A Mn substitutional on Al (MnAl) in 2H-AlN (1 × 10^20 defects per cm^3, each with charge -1 and 5 unpaired electrons, no scattering by free carriers, mean over crystal directions) was studied in r2SCAN + T-matrix and Boltzmann transport (remark: this method missed its lab check on dopants that give free carriers; the defect's scattering is probably a little low; leaves out scattering by the defect's spin or reorientation), where its lattice thermal conductivity at 300 K (free paths limited by boundaries to 20 nm) equals 29.0 W/(m K), its lattice thermal conductivity at 300 K (free paths limited by boundaries to 100 nm) equals 60.6 W/(m K) and its lattice thermal conductivity at 300 K (free paths limited by boundaries to 1000 nm) equals 103 W/(m K).
Au on Si's site in beta-Si3N4 (space group P63/m) (charge -3, Au relaxed off the site, no free-carrier scattering, 1e20 defects/cm³, averaged over directions) was studied in r2SCAN + T-matrix and Boltzmann transport (remark: this method missed its lab check on dopants that give free carriers; this method makes the pure crystal's conductivity far too high), where its lattice thermal conductivity at 300 K (with only the defect's mass change) equals 66.2 W/(m K).
Within PBEsol (partly with r2SCAN force constants) + T-matrix and Boltzmann transport, a Ni substitutional on Al (NiAl) in alpha-Al2O3 (1 × 10^20 defects per cm^3, each with charge -1 and 2 unpaired electrons, no scattering by free carriers, mean over crystal directions) (remark: the same calculation in r2SCAN missed its lab check on dopants that give free carriers; the defect's scattering is probably a little low; leaves out scattering by the defect's spin or reorientation) is found to have a lattice thermal conductivity at 300 K (with only the defect's force-constant change) of 34.5 W/(m K).
Within PBEsol (partly with r2SCAN force constants) + T-matrix and Boltzmann transport, a W substitutional on Al (WAl) in zinc-blende AlAs (space group F-43m) (defect charge +1, spin moment 2 μB, concentration 1·10²⁰ cm⁻³, neglecting scattering by free electrons and holes) (remark: the same calculation in r2SCAN missed its lab check on dopants that give free carriers; the defect's scattering is probably a little low; leaves out scattering by the defect's spin or reorientation) is found to have a lattice thermal conductivity at 300 K (with only the defect's force-constant change) of 48.0 W/(m K).
Within r2SCAN + T-matrix and Boltzmann transport, V on C's site in C (space group Fd-3m) (charge +1, V relaxed off the site, no free-carrier scattering) (remark: this method missed its lab check on dopants that give free carriers) is found to have a lattice thermal conductivity at 300 K (1e17 defects/cm³) of 2320 W/(m K), a lattice thermal conductivity at 300 K (1e18 defects/cm³) of 2150 W/(m K), a lattice thermal conductivity at 300 K (1e19 defects/cm³) of 1440 W/(m K) and a lattice thermal conductivity at 300 K (1e20 defects/cm³) of 565 W/(m K).
Within PBEsol (partly with r2SCAN force constants) + T-matrix and Boltzmann transport, a K substitutional on C (KC) in 3C-SiC (space group F-43m) (charge +3, defect conc. 1E20 cm-3, w/o free-carrier scattering) (remark: the same calculation in r2SCAN missed its lab check on dopants that give free carriers; the defect's scattering is probably a little low; may not be converged in the phonon mesh; from a small supercell, whose images affect the defect strongly) is found to have a lattice thermal conductivity at 300 K (with only the defect's force-constant change) of 192 W/(m K).
Within r2SCAN + T-matrix and Boltzmann transport, an O substitutional on Sb (OSb) in zinc-blende AlSb (q = -1, O relaxed off-site, no electron–phonon scattering) (remark: this method missed its lab check on dopants that give free carriers; the defect's scattering is probably a little low; rough, as it's largely extrapolated to long waves) is found to have a lattice thermal conductivity at 300 K (1e21 defects/cm³) of 2.99 W/(m K).
Within PBEsol (partly with r2SCAN force constants) + T-matrix and Boltzmann transport, Al on B's site in BN (space group F-43m) (neutral, 1e20 defects/cm³) (remark: the same calculation in r2SCAN missed its lab check) is found to have a lattice thermal conductivity at 300 K (with only the defect's mass change) of 568 W/(m K) and a lattice thermal conductivity at 300 K (with only the defect's force-constant change) of 570 W/(m K).
An As substitutional on B (AsB) in cubic BP (1 × 10²⁰ cm⁻³ defects in the +1 charge state, 1 unpaired electron each, excluding scattering by free carriers) was studied in PBEsol (partly with r2SCAN force constants) + T-matrix and Boltzmann transport (remark: the same calculation in r2SCAN missed its lab check on dopants that give free carriers; leaves out scattering by the defect's spin or reorientation; from a small supercell, whose images affect the defect strongly), where its lattice thermal conductivity at 300 K (with only the defect's mass change) equals 171 W/(m K) and its lattice thermal conductivity at 300 K (with only the defect's force-constant change) equals 215 W/(m K).
An Al substitutional on Ga (AlGa) in wurtzite GaN (defect conc. 1E20/cm³, charge 0) was studied in HSE06 (partly with r2SCAN force constants) + T-matrix and Boltzmann transport (remark: the same calculation in r2SCAN missed its lab check), where its lattice thermal conductivity at 300 K (perpendicular to c) equals 181 W/(m K) and its lattice thermal conductivity at 300 K (along c) equals 171 W/(m K).
Within PBEsol (partly with r2SCAN force constants) + T-matrix and Boltzmann transport, a Ge substitutional on P (GeP) in ZB InP (q = -1, no scattering by free electrons or holes) (remark: the same calculation in r2SCAN missed its lab check on dopants that give free carriers; the defect's scattering is probably a little low) is found to have a lattice thermal conductivity at 300 K (1e17 defects/cm³) of 51.0 W/(m K), a lattice thermal conductivity at 300 K (1e18 defects/cm³) of 50.3 W/(m K), a lattice thermal conductivity at 300 K (1e19 defects/cm³) of 44.7 W/(m K), a lattice thermal conductivity at 300 K (1e20 defects/cm³) of 29.1 W/(m K) and a lattice thermal conductivity at 300 K (1e21 defects/cm³) of 15.5 W/(m K).
A Sb substitutional on Ga (SbGa) in cubic GaAs (charge +2, defect conc. 1E20 cm-3, w/o free-carrier scattering) was studied in HSE06 (partly with r2SCAN force constants) + T-matrix and Boltzmann transport (remark: the same calculation in r2SCAN missed its lab check on dopants that give free carriers; the change in the bonds probably reaches beyond the atoms calculated; from a small supercell, whose images affect the defect strongly), where its lattice thermal conductivity at 300 K (with only the defect's mass change) equals 37.7 W/(m K).